Crystal & Case & Theory & Remark & ²⁹Si isotropic hyperfine coupling constant [MHz] & b(²⁹Si) (A∥ = a + 2b) [MHz] \\
\hline
c-Si & Zr at an interstitial site, charge 0, spin 1, about C3v symmetry, nucleus: Si with 4 Si at 2.33 to 2.49 Å and 1 Zr at 2.82 Å, 2.82 Å from the atom with the most spin, mean of 3 alike & HSE & the ground state is unsure; not fully relaxed; the isotropic part lacks core polarization & 2.34 & -2.24 \\